With r2SCAN+rVV10, we obtain for Si54N21H14C11 glass (ρ = 2.229 g/cm³) (remark: a learned potential made the glass) a Young's modulus E of 118.288 GPa, a mean bond length of 2.012 Å, an energy of formation ΔEf of -0.199 eV/atom and a pressure (p) of -2.924 GPa.
Calculations on C60Si20H15N5 glass (ρ = 2.376 g/cm³) with r2SCAN+rVV10 (remark: a learned potential made the glass) yield a Young's modulus E of 199.472 GPa, an average CN of 3.483, a mean bond length of 1.689 Å, an energy of formation ΔEf of 0.274 eV/atom and a pressure (p) of 0.188 GPa.
Calculations on Si41C31H15N13 glass (ρ = 2.603 g/cm³) with r2SCAN+rVV10 (remark: a learned potential made the glass) yield a Young's modulus E of 232.481 GPa, a mean bond length of 1.880 Å, an energy of formation ΔEf of -0.172 eV/atom and a pressure (p) of -5.687 GPa.
Calculations on Si38H29C21N12 glass (ρ = 2.510 g/cm³) with r2SCAN+rVV10 (remark: a learned potential made the glass) yield a Young's modulus E of 188.026 GPa, a mean bond length of 1.866 Å, an energy of formation ΔEf of -0.185 eV/atom and a pressure (p) of 0.222 GPa.
Calculations on amorphous B47N29Si24 at 2.443 g/cm³ with r2SCAN+rVV10 (remark: a learned potential made the glass) yield a Young's modulus E of 186.550 GPa, an average CN of 3.864, a mean bond length of 1.779 Å, an energy of formation ΔEf of -0.345 eV/atom and a pressure (p) of 0.373 GPa.
With r2SCAN+rVV10, we obtain for C65Si35 glass (ρ = 2.079 g/cm³) (remark: a learned potential made the glass) a Young's modulus E of 152.535 GPa, an average CN of 3.420, a mean bond length of 1.807 Å, an energy of formation ΔEf of 0.483 eV/atom and a pressure (p) of -4.141 GPa.
Calculations on amorphous Si73B27 at 2.394 g/cm³ with r2SCAN+rVV10 (remark: a learned potential made the glass) yield a Young's modulus E of 134.636 GPa, an average CN of 4.363, a mean bond length of 2.177 Å, an energy of formation ΔEf of 0.318 eV/atom and a pressure (p) of -0.394 GPa.
Calculations on amorphous H38C31Si31 at 1.929 g/cm³ with r2SCAN+rVV10 (remark: a learned potential made the glass) yield a Young's modulus E of 98.237 GPa, a mean bond length of 1.899 Å, an energy of formation ΔEf of 0.008 eV/atom and a pressure (p) of -2.241 GPa.
Calculations on amorphous C92H8 at 3.156 g/cm³ with r2SCAN+rVV10 (remark: a learned potential made the glass) yield a Young's modulus E of 762.504 GPa, an average CN of 3.781, a mean bond length of 1.520 Å, an energy of formation ΔEf of 0.520 eV/atom and a pressure (p) of 15.569 GPa.
With r2SCAN+rVV10, we obtain for C95H5 glass (ρ = 3.254 g/cm³) (remark: a learned potential made the glass) a Young's modulus E of 814.031 GPa, an average CN of 3.818, a mean bond length of 1.516 Å, an energy of formation ΔEf of 0.591 eV/atom and a pressure (p) of 19.890 GPa.
With r2SCAN+rVV10, we obtain for C81H19 glass (ρ = 2.482 g/cm³) (remark: a learned potential made the glass) a Young's modulus E of 370.362 GPa, an average CN of 3.417, a mean bond length of 1.488 Å, an energy of formation ΔEf of 0.422 eV/atom and a pressure (p) of 7.537 GPa.
With r2SCAN+rVV10, we obtain for Si57N43 glass (ρ = 2.342 g/cm³) (remark: a learned potential made the glass) a Young's modulus E of 150.564 GPa, a mean bond length of 1.930 Å, an energy of formation ΔEf of -0.634 eV/atom and a pressure (p) of -7.098 GPa.
Calculations on amorphous B72Si20C8 at 2.234 g/cm³ with r2SCAN+rVV10 (remark: a learned potential made the glass) yield a Young's modulus E of 214.969 GPa, an average CN of 5.057, a mean bond length of 1.875 Å, an energy of formation ΔEf of 0.296 eV/atom and a pressure (p) of -7.167 GPa.
With r2SCAN+rVV10, we obtain for amorphous C76Si24 at 2.049 g/cm³ (remark: a learned potential made the glass) a Young's modulus E of 154.050 GPa, an average CN of 3.235, a mean bond length of 1.708 Å, an energy of formation ΔEf of 0.592 eV/atom and a pressure (p) of -5.281 GPa.
With r2SCAN+rVV10, we obtain for B57N43 glass (ρ = 2.684 g/cm³) (remark: a learned potential made the glass) a Young's modulus E of 379.855 GPa, an average CN of 3.620, a mean bond length of 1.555 Å, an energy of formation ΔEf of -0.733 eV/atom and a pressure (p) of 1.297 GPa.
Calculations on amorphous C52Si25H23 at 2.574 g/cm³ with r2SCAN+rVV10 (remark: a learned potential made the glass) yield a Young's modulus E of 227.343 GPa, a mean bond length of 1.788 Å, an energy of formation ΔEf of 0.259 eV/atom and a pressure (p) of 6.708 GPa.